Computed values

## CFC(O)O adsorbed on Ir(100)
r2SCAN+rVV10//rev-vdW-DF2 results
remark: the same calculation in rev-vdW-DF2 missed its lab check
ΔE_form (ref. H2O(g), CH4(g), HF(g), H2(g)): 3.22 eV

## CH3NH on Al/Cu-terminated θ-CuAl2(101)
r2SCAN+rVV10//rev-vdW-DF2 results
remark: the same calculation in rev-vdW-DF2 missed its lab check
formation energy relative to CH4(g), NH3(g) and H2(g): -0.11 eV

## OH adsorbed on Mo(321) precovered with 6.3 I per nm², 1.11 nm² cell
rev-vdW-DF2 results
remark: this method missed its lab check on clean surfaces
formation energy with H2O(g) and H2(g) as reference states: -1.18 eV
adsorption energy relative to that on the clean surface (positive = destabilized): 0.63 eV

## Zr on Si's site near the interface of Hf0.5Zr0.5O2/SiO2 on Si(001), 0.4 Å into the amorphous SiO2 from interface 3, the second interface of SiO2 with Hf0.5Zr0.5O2, at a site bonded to 4 O, Fermi level at the VBM of Si, against hcp Zr and Si
DFT-r2SCAN results
remark: one site in one model; not checked against measurements
defect formation energy in charge state 0: -1.04 eV

## atomic H adsorbate on the Al termination of Al3Ti(110) after preadsorption of C to an areal density of 10.7 atoms/nm², 1.4 nm² cell
RPBE//rev-vdW-DF2 results
remark: the same calculation in rev-vdW-DF2 missed its lab check on clean surfaces; the surface itself rearranges; the layer rearranges into a lower form than its reference; the layer has a lower arrangement that the search missed; may include a further rebuilding of the surface
E_form (ref. H2(g)): -0.61 eV
adsorption energy relative to that on the clean surface (positive = destabilized): -0.63 eV

## B substituting for Si close to the interface of SiO2 with the polar 4H-SiC surfaces, 1.5 Å into the amorphous SiO2 from interface 2, the C face, (000-1), of 4H-SiC against SiO2, at a site bonded to 1 C + 3 O, Fermi level at the VBM of 4H-SiC, against α-rhombohedral B and Si
DFT-HSE06 results
remark: one site in one model; not checked against measurements
defect formation energy in charge state +1: 2.02 eV
defect formation energy in charge state 0: 2.29 eV
defect formation energy in charge state -1: 3.41 eV

## substitutional hydrogen on an oxygen site, H_O, in amorphous indium tin zinc oxide (In:Sn:Zn = 1:1:1), mean over sites, Fermi level at the conduction band minimum, against ½O2 and ½H2
DD-PBE0 results
remark: a learned potential made the glass; not checked against measurements; some of its traps are shallow in r2SCAN, and may ionise in a larger cell; at some sites another trap is over 1 eV lower
formation energy in charge state -1: 4.41 eV

## adsorbed SiH3SiH2 on NiSi(111) (mixed Ni/Si termination, CO precoverage 8.6 nm⁻²), 1.16 nm² cell
RPBE//rev-vdW-DF2 results
remark: the same calculation in rev-vdW-DF2 missed its lab check on clean surfaces; the surface itself rearranges; the layer rearranges into a higher form than its reference, and a lower one may exist
formation energy with SiH4(g) and H2(g) as reference states: 1.15 eV
adsorption energy relative to that on the clean surface (positive = destabilized): 1.53 eV

## atomic H adsorbed on Al-terminated RuAl(100) precovered with 1.9 PF3 per nm², 1.07 nm² cell
r2SCAN+rVV10//rev-vdW-DF2 results
remark: the same calculation in rev-vdW-DF2 missed its lab check on clean surfaces
E_form (ref. H2(g)): -0.46 eV
adsorption energy relative to that on the clean surface (positive = destabilized): -0.36 eV

## RhAl [Pm-3m], neutral Rh vacancy, rich limits set by the pure elements or spontaneous vacancies, ignoring other compounds
DFT-r2SCAN results
remark: not checked against measurements
formation energy under Rh-rich conditions: 1.78 eV
formation energy under Al-rich conditions: 0.00 eV

## iPr-amd adsorbed on Al/Cu-terminated η2-CuAl(001) (axes b < c < a), iPr-amd: N,N'-diisopropylacetamidinate
rev-vdW-DF2 results
remark: this method missed its lab check
formation energy relative to CH4(g), NH3(g) and H2(g): 4.52 eV

## O interstitial near the amorphous ZrO2/amorphous SiO2 interface, 0.6 Å into the amorphous ZrO2 from interface 1, bonded to 2 O at charge +2, bonded to 2 Si + 1 Zr at charge -2, Fermi level at the VBM of amorphous ZrO2, against O2 molecules
DFT-r2SCAN results
remark: one site in one model; its depth differs with its charge; not checked against measurements
defect formation energy in charge state +2: 0.72 eV